O interstitial in an Ru(0001)/amorphous Al2O3/Ru(0001) stack, 1.4 Å from the outermost electrode layer at interface 1, areal density 10.5×10¹³ cm⁻²; PBEsol (remark: one site in one model); ΔN_Bader of the electrode due to the defect (positive for electrons gained) -0.95; Q_Bader(O) -1.28 e
F on O's site in a stack of amorphous HfO2 between W(110) electrodes with 6.2 more O per nm², 1.6 Å from the electrode's outer plane at interface 1, at a site bonded to 1 Hf + 2 W, 8.8×10¹³ per cm²; PBEsol (remark: one site in one model); ΔN_Bader of the electrode due to the defect (positive for electrons gained) 0.45; Q_Bader(F) -0.77 e